DFT results

| Crystal | Space group | System | Functional | Remark | Calculated band gap [eV] | experimental value |
|---|---|---|---|---|---|---|
| GaAl3P2As2 | P3m1 | (11-20) surface, 5.9 Å film | LDA | - | 1.05 | - |
| ordered In<sub>0.4</sub>Ga<sub>0.6</sub>P | #119 | - | vdW-DF3-opt2 | - | 0.90 | In0.4Ga0.6P (alloy, F-43m): optical gap = 1.85 eV (continuous film 3-3.5 nm thick on GaP(111), made by In ion implantation and annealing, optical absorption edge extrapolation) |
| Sc3CuO | Cmcm | (110) surface, 6.3 Å film | HSE06 | - | 0.00 | - |
| InGa<sub>4</sub>N<sub>4</sub>Sb | #8 | - | optPBE-vdW | - | 0.00 | - |
| Co<sub>4</sub>Ni<sub>3</sub> | #176 | - | HSE06 | - | 0.00 | - |
| KAuCl4 | P21/c | (001) surface, 12.0 Å film | r2SCAN | - | 1.78 | - |
| TiBrCl | #8 | - | HSE06+D3 | - | 1.20 | - |
| Na<sub>3</sub>Ca<sub>2</sub>TaO<sub>6</sub> | #70 | - | HSE06 | - | 5.96 | - |
| Nb2WSe4S2 | Cm | - | GFN1-xTB (tight binding) | - | 0.00 | - |
| CaNi<sub>2</sub>Al<sub>2</sub> | #69 | - | HSE06 | - | 0.00 | - |
| BaAgVTe3 | P21/m | - | HISS | doubtful | 1.02 | - |
| BeSiP2 | Pmn21 | - | PBEsol | - | 0.25 | - |
| ScInAl | - | (11-20) film, about 14 Å thick, with Ga for the outermost Al | N12 | - | 0.00 | - |
| YbHg | Pm-3m | (110) surface, 15.6 Å film | r2SCAN+SOC | - | 0.00 | - |
| ordered W<sub>0.75</sub>Mo<sub>0.25</sub> | #139 | - | HSE12s | - | 0.00 | - |
| Au<sub>4</sub>Cu | #139 | (1 0 1) surface plane, 11.3 Å film | PBEsol | - | 0.00 | - |
| Y<sub>5</sub>Sc<sub>3</sub>As<sub>8</sub> | #166 | - | r2SCAN | - | 0.00 | - |
| Ba<sub>2</sub>IrPdIn<sub>4</sub> | #38 | (0 1 0) surface plane, 4.5 Å film | PBEsol | - | 0.00 | - |
| BaVF<sub>6</sub> | #166 | - | HISS | - | 4.72 | - |
| Ta<sub>2</sub>S<sub>3</sub> | - | (110)-oriented slab, about 11 Å thick | r2SCAN | - | 0.00 | - |
| Ca<sub>2</sub>LaYGa<sub>4</sub>Si<sub>4</sub> | #12 | - | HISS | - | 0.00 | - |
| RuNiSi | - | (001)-oriented slab, about 10 Å thick (on the ordered crystal's own axes), with Pd for the outermost Ni | PBEsol | - | 0.00 | - |
| Ag<sub>3</sub>PTe<sub>4</sub> | #31 | (1 0 0) surface plane, 8.7 Å film | HISS | - | 1.83 | - |
| ScBr<sub>3</sub> (scandium bromide) | #148 | isolated sheet, 4 layers | LDA | - | 2.85 | bulk ScBr3 (R-3): optical gap = 3.5 eV (p to d band edge, approximate, optical absorption) |